Computed values

| Formula | Symmetry | Theory | Result | observed |
|---|---|---|---|---|
| Rb<sub>2</sub>MgBr<sub>3</sub>Cl | Immm | r2SCAN+rVV10 shifted to the HSE06 gap | refractive index at 589 nm (along a) 1.71; refractive index at 589 nm (along b) 1.73; refractive index at 589 nm (along c) 1.73 | - |
| LuNbO4 | P2/c | r2SCAN shifted to the HSE06 gap | refractive index at 589 nm (at 9° from c) 2.14; refractive index at 589 nm (along b) 2.16; refractive index at 589 nm (nearly perpendicular to the bc plane) 2.27 | - |
| TlPm(SO<sub>4</sub>)<sub>2</sub> | C2/m | r2SCAN shifted to the HSE06 gap | refractive index at 589 nm (at 6° from a) 1.64; refractive index at 589 nm (along b) 1.64; refractive index at 589 nm (nearly perpendicular to the ab plane) 1.67 | - |
| suzukiite (BaVSi<sub>2</sub>O<sub>7</sub>) | - | r2SCAN+U shifted to the HSE06 gap | refractive index at 589 nm (along a) 1.71; refractive index at 589 nm (along b) 1.82; refractive index at 589 nm (along c) 1.70 | BaVSi2O7 (suzukiite): refractive index 1.739 (at 589 nm, single value) |
| Ag<sub>2</sub>MgSnSe<sub>4</sub> | I-4 | r2SCAN+rVV10 shifted to the HSE06 gap | refractive index at 589 nm (across c) 2.99; refractive index at 589 nm (along c) 2.89 | - |
| Y<sub>2</sub>Te<sub>2</sub>S | Ibam | r2SCAN+rVV10 shifted to the HSE06 gap | refractive index at 589 nm (along a) 3.04; refractive index at 589 nm (along b) 3.29; refractive index at 589 nm (along c) 3.25 | - |
| FrK<sub>2</sub>Cu<sub>3</sub>P<sub>2</sub> | R-3m | r2SCAN+rVV10 shifted to the HSE06 gap | refractive index at 589 nm (across c) 3.38; refractive index at 589 nm (along c) 2.84 | - |
| InSiP<sub>3</sub> | Pnma | r2SCAN shifted to the HSE06 gap | refractive index at 589 nm (along a) 4.48; refractive index at 589 nm (along b) 4.12; refractive index at 589 nm (along c) 4.37 | - |
| Bi<sub>2</sub>SF<sub>4</sub> | P4<sub>2</sub>/mnm | r2SCAN shifted to the HSE06 gap + SOC | refractive index at 589 nm (across c) 3.82; refractive index at 589 nm (along c) 3.00 | - |
| FeTiTaO<sub>6</sub> | P4<sub>2</sub>nm | r2SCAN+U shifted to the HSE06 gap | refractive index at 589 nm (across c) 2.37; refractive index at 589 nm (along c) 2.50 | - |
| BaFe(BO<sub>3</sub>)<sub>2</sub> | P-1 | r2SCAN+U shifted to the HSE06 gap | refractive index at 589 nm (at 29° from a) 1.81; refractive index at 589 nm (at 20° from c) 1.59; refractive index at 589 nm (at 61° from b) 1.92 | - |
| SrV6O11 | Cc | r2SCAN+U shifted to the HSE06 gap | refractive index at 589 nm (along b) 2.39; refractive index at 589 nm (at 25° from c) 2.63; refractive index at 589 nm (at 25° from a) 3.31 | - |
| Sb<sub>2</sub>OF<sub>8</sub> | C2/m | r2SCAN+rVV10 shifted to the HSE06 gap | refractive index at 589 nm (perpendicular to the ab plane) 1.49; refractive index at 589 nm (along b) 1.49; refractive index at 589 nm (along a) 1.51 | - |
| Ba<sub>2</sub>La<sub>2</sub>NiW<sub>2</sub>O<sub>12</sub> | R-3m | r2SCAN+U shifted to the HSE06 gap | refractive index at 589 nm (across c) 2.25; refractive index at 589 nm (along c) 2.17 | - |
| SrRhH5 | Pbcm | r2SCAN shifted to the HSE06 gap | refractive index at 589 nm (along a) 2.46; refractive index at 589 nm (along b) 2.40; refractive index at 589 nm (along c) 2.43 | - |
| NaCmPo<sub>2</sub> | R-3m | r2SCAN+rVV10 shifted to the HSE06 gap | refractive index at 589 nm (across c) 3.73; refractive index at 589 nm (along c) 3.21 | - |